SevenNet-0 (machine-learned potential) run on BCa₃O₃P (P6₃/mmc) finished: average volume per atom = 16.7 Å^3/atom